Calculated properties

Q: What does r2SCAN meta-GGA give for Ca3PtZn2 [Pnma, no. 62]?
A: The magnetic moment per atom is 0.00 μB per atom.

Task: estimate the r2SCAN+U result for BiMnInO5 [Pbam, no. 55].
Answer: incompressibility 135 GPa

Q: What does r2SCAN+U give for BaMnTeO6 [P312, no. 149] (remark: without scattering by spins)?
A: The κ_L along a at room temperature (BTE, r2SCAN+U) is 9.80 W/m·K, the lattice thermal conductivity along the b axis at room temperature (BTE, r2SCAN+U) is 9.80 W/m·K, the c-axis lattice thermal conductivity at room temperature from the Boltzmann transport equation with r2SCAN+U is 4.71 W/m·K, the lattice thermal conductivity along the most conductive direction at room temperature (BTE, r2SCAN+U) is 9.80 W/m·K and the κ_l,avg (300 K, isotopically pure, BTE, r²SCAN+U) is 8.19 W/m·K.

Task: estimate the r2SCAN+rVV10 result for In2SnS [I-42d, no. 122].
Answer: shear modulus of elasticity 17 GPa and Young's modulus 46 GPa

Task: estimate the r2SCAN+rVV10 result for TlHfSe2 [P-3m1].
Answer: magnetic moment per atom 0.00 μB per atom

Q: What does r2SCAN+rVV10 give for La2O [P4/mmm, no. 123]?
A: The magnetic moment per atom is 0.00 μB per atom.

Q: What does r2SCAN+rVV10 give for KSmS2 [R-3m, no. 166] (remark: 4f moments left out)?
A: The magnetic moment per atom is 0.00 μB per atom.

Task: estimate the r2SCAN+rVV10 result for La6CoTl2 [Amm2, no. 38].
Answer: maximum atomic magnetic moment μ_max 1.31 μB, μ_0M_s 0.00 T, modulus of the electron spin polarization P(E_F) 0.00 % and energetic preference for ferromagnetism over the lowest-lying alternative ordering -44 meV per magnetic atom